optB88-vdW predicts that monoclinic TaW₃S₇Se (Pm) has a density of electronic states g(E) within roughly 0.4 eV on either side of the Fermi level of 0.270 states/eV per atom. DFT-PBEsol predicts that Ag2In2TeSe3 (C2) has a ΔEf of -0.3 eV/atom. DFT-HSE06 gives S_{Te} in tetragonal CuInTe₂ (I-42d) (1 in 16) a calculated max. energy gap near EF of 0.995 eV and a calculated occupied-unoccupied gap of 0.995 eV. As measured, undoped CuInTe2 (chalcopyrite, I-42d) has a band gap of 1.01 eV. DFT-PBEsol gives neutral V_{Pt} (site 3 of 3) in monoclinic Pt₃In (C2/m) (32-atom cell) (remark: doubtful: it relaxed to a cell whose proportions differ from the given one's by over 8%) a density of electronic states g(E) within roughly 0.4 eV on either side of the Fermi level of 0.611 states/eV per atom. DFT-HSE06 predicts that AgAlSiTe3Se (P1) has a volume of 30 Å3/atom. WC predicts that Pt substituting for Bi in Bi2CuO4 (P4/ncc) (1 in 8) (remark: not the ground state) has a density of electronic states g(E) within roughly 0.4 eV on either side of the Fermi level of 0.351 states/eV per atom, a net spin magnetisation per cell of 0.001 Bohr magnetons and a largest atomic spin magnetic moment of 0.002 Bohr magnetons. DFT-PBEsol predicts that a (0001) film of TaAlSi (about 11 Å thick, with In for the outermost Al) has a density of electronic states g(E) within roughly 0.2 eV on either side of the Fermi level of 0.494 states/eV per atom. DFT-HSE06 gives the (110) surface of Hf4NO (P21/c) (9.3 Å film) a density of electronic states g(E) within roughly 0.2 eV on either side of the Fermi level of 0.483 states/eV per atom. DFT-PBEsol gives monoclinic ordered LaAl₀.₅In₀.₅Se₂ (Pm) a LaInSe₂–LaAlSe₂ mixing energy (Pmc21 endmembers as reference) of 6.603 meV per atom. DFT-r2SCAN gives the hexagonal La₂PdAgGe₂(11-20) surface (P-6m2) (4.4 Å film) a WF of 3.8 eV. DFT-PBEsol predicts that orthorhombic RaAg₂SnSe₄ (I222) has a volume of 28 Å3/atom. DFT-r2SCAN gives Mn_{Mo} (next to 4 Mo and 4 Nb) in orthorhombic TaNb₂Mo₃ (Cmmm) (1 in 12) a ΔE_sub of 0.9 eV. TM gives tetragonal LuScAg₄O₈ (I-4) a density of electronic states g(E) within roughly 0.4 eV on either side of the Fermi level of 0.517 states/eV per atom. DFT-PBEsol predicts that tetragonal Fe₃Co₅ (I4/mmm) has a vL (polycrystal) of 5.932 km/s, an aggregate shear-wave velocity VS of 2.999 km/s and a θD from elastic constants of 453.7 K. vdW-DF2 predicts that neutral Au_{Pd} in rhombohedral Ca₂Pd₃Au (R-3m) (24-atom cell) has a density of electronic states g(E) within roughly 0.4 eV on either side of the Fermi level of 0.410 states/eV per atom. DFT-r2SCAN predicts that monoclinic Ga₅AlP₂As₄ (Cm) has an avg. distance from P to its 4 NNs of 2.380 Å.